MnAg2Au in I4/mmm by r2SCAN meta-GGA → volume 16.9 Å³ per atom
Ag2Cu2F5 in Imma by r2SCAN+U → nearest neighbours (Cu–F) 1.91 Å, nearest neighbours (Ag–F) 2.36 Å